Calculations on a neutral Al antisite on the In site (site 2 of 5) in In₅AlN₆ (space group P3m1) (36 atoms per supercell, pure elements as reference) with LDA (remark: doubtful: it includes the strain energy of another functional's geometry) yield an E_f of -2.68 eV. Calculations on a Ni atom occupying an As lattice site in Y₄AsTe₃ (space group Cmmm) (1 out of 4) with vdW-DF3-opt2 yield a near-Fermi-level density of states (DOS, window half-width ≈ 0.4 eV) of 0.472 states/eV per atom. With r2SCAN+D3(BJ)-ATM, we obtain for As substituting for P in Y2Pd6P3 (space group P31m) (1 in 9) a near-Fermi-level density of states (DOS, window half-width ≈ 0.4 eV) of 0.407 states/eV per atom. With mBJ, we obtain for cubic spinel zinc germanate a hole eff. mass (directional harmonic avg.) of 1.528 m0. Calculations on a neutral vacant La site in La₂NiPtO₆ (space group P2₁/c) (40 atoms/cell) with PBEsol yield a total spin moment per cell of 5.014 Bohr magnetons and a maximum local spin moment of 1.237 Bohr magnetons. With HSE06, we obtain for a Cl atom occupying a Te lattice site in CdHg₂SeTe₂ (space group I-4m2) (1 out of 10) a theoretical largest energy gap near the Fermi level of 0.374 eV and a theoretical energy gap between occupied and unoccupied states of 0.000 eV. With r²SCAN, we obtain for LaAu₂GaSi (space group P4/nmm) a cell volume per atom of 20.2 Å³/atom. Calculations on a neutral S-on-Te antisite (next to 2 Ge and 1 Sn) in Sn2Ge2STe3 (space group Pm) (32-atom cell, from the pure elements) with rVV10 yield an E_f of -0.47 eV. With r2SCAN+SOC, we obtain for RbCdInCl₆ (space group P312) a theoretical VBM–CBM gap of 4.23 eV. With r²SCAN, we obtain for a (100)-oriented slab of IrCuZnGa (thickness ~10 Å, Au replacing the outermost Cu atoms) (remark: doubtful) a near-Fermi-level density of states (DOS, window half-width ≈ 0.2 eV) of 0.371 states/eV per atom. With LDA, we obtain for S substituting for Se in In3Se2 (space group R-3m) (1 in 14) a near-Fermi-level density of states (DOS, window half-width ≈ 0.4 eV) of 0.271 states/eV per atom. With HSEsol, we obtain for the (10-10) surface of FeCo3Pd2 (space group P-3m1) (6.8 Å film) a theoretical VBM–CBM gap of 0.00 eV. With PBEsol, we obtain for a Pd atom occupying a Ta lattice site in wolframite-type gallium tantalate (1 out of 4) a total spin moment per cell of 1 Bohr magnetons and a maximum local spin moment of 0.215 Bohr magnetons. With LDA, we obtain for HfTi₄C₂N₃ (space group C2/m) a near-Fermi-level density of states (DOS, window half-width ≈ 0.4 eV) of 0.334 states/eV per atom. With PBEsol, we obtain for AgSbS2 (space group P2/c) (remark: without LO-TO splitting) a highest phonon wavenumber at q = 0 (without LO–TO splitting) of 281 cm^-1. Calculations on the (110) facet of In₂AlAs₃ (space group Cmc2₁) (film thickness 12.4 Å) with r²SCAN yield an electron affinity (EA) of 3.92 eV.